Computed values

compound & symmetry & theory & result & measured \\
\hline
La2HfN2S2 & I4/mmm & DFT-r2SCAN & formation energy relative to the convex hull 12 meV per atom; cohesive energy of the solid 6.42 eV/atom; calculated density 6.86 g/cm^3; E_form (SOC) -2.180 eV/atom & - \\
Cu4P & I-42m, no. 121 & DFT-r2SCAN & formation energy per atom 0.01 eV/atom & - \\
Ag3ThBr8 & R-3m, no. 166 & DFT-HSE06 & maximum magnitude of the atomic-sphere moment μ(Br) 0.18 μB; maximum magnitude of the atomic-sphere moment μ(Ag) 0.12 μB & - \\
Rh5ZnB2 & Immm, no. 71 & DFT-r2SCAN & unsigned quadrupole coupling constant (QCC) of B 0.429 MHz; highest zero-field quadrupole resonance frequency of the B nuclei 0.215 MHz & - \\
Ru3Ge7 & Im-3m, no. 229 & DFT-r2SCAN & volume 16.3 A^3/atom & - \\
Th2CuAuAl6 & P4mm & DFT-r2SCAN & volume 19.5 A^3/atom & - \\
Au5In2Ge & P1, no. 1 & DFT-r2SCAN & volume 19.7 A^3/atom & - \\
CdFe2I8 & C2/m, no. 12 & r2SCAN+U+rVV10 & number of electrons in occupied 4d states per Cd atom 10; cadmium 4d band centre (filled states only, valence band top at zero) -7.93 eV; number of electrons in occupied 3d states per Fe atom 6.1; iron 3d band centre (filled states only, valence band top at zero) -5.44 eV; number of electrons in occupied 5p states per I atom 5.4; iodine 5p band centre (filled states only, valence band top at zero) -1.49 eV & - \\
SnAs2Te4 & R-3m, no. 166 & r2SCAN+rVV10 & C11 90.9 GPa; C12 22.7 GPa; C13 23.6 GPa; C33 34.9 GPa; C44 29.9 GPa; C14 14.9 GPa & - \\
BaNi4As2 & R-3m & DFT-r2SCAN & Ba 5d partial density of states at the Fermi level per eV per Ba atom 0.26; Ni 3d partial density of states at the Fermi level per eV per Ni atom 0.68; As 4s partial density of states at the Fermi level per eV per As atom 0.021; As 4p partial density of states at the Fermi level per eV per As atom 0.30 & - \\
La6CuIn2 & P-62m & DFT-r2SCAN & La–Cu nearest-neighbor distance 2.99 Å; La–In nearest-neighbor distance 3.42 Å & - \\
smithsonite (ZnCO3) & - & DFT-r2SCAN & modulus of elasticity in shear 58.0 GPa; E-modulus 152 GPa; Poisson's ratio σ 0.31; calculated density 4.46 g/cm^3; modulus of hydrostatic compression 130 GPa; universal anisotropy index A^U 0.52 & density = 4.4 g/cm³ (hexagonal, 293 K), bulk modulus = 124 GPa \\